DFT results

α-Al2O3 (space group R-3c), C on Al's site next to Ge on Al's site, charge +1, spin 1/2, about C3 symmetry, nucleus: Al with 6 O at 1.79 to 2.16 Å, 3.14 Å from the atom with the most spin, mean of 3 alike / PBEsol on HSE06 geometries / quadrupole coupling eQVzz/h of ²⁷Al 6.57 MHz / net spin on the atom (in its Voronoi cell) 0.009 electrons